Simulation summary

LDA (VWN) gives monoclinic TiPtTe4 [P2/m] (P = 1.5 GPa) an electronic density of states near the Fermi level (within about 0.2 eV) of 0.651 states/eV per atom.
r2SCAN predicts that Ca2Cu3As [R-3m] has an electronic density of states near the Fermi level (within about 0.2 eV) of 0.535 states/eV per atom.
r2SCAN gives tetragonal LuCoGa5 [P4/mmm] (uniaxial strain ε = -1.6% along [110]) an electronic density of states near the Fermi level (within about 0.2 eV) of 0.252 states/eV per atom, an energy difference ΔE with respect to the unstrained lattice of 1.890 meV/atom and a uniaxial stress σ (positive in tension) of -2.318 GPa.
LDA predicts that rhombohedral Ir3PbB [R-3m] has an electronic density of states near the Fermi level (within about 0.2 eV) of 0.373 states/eV per atom.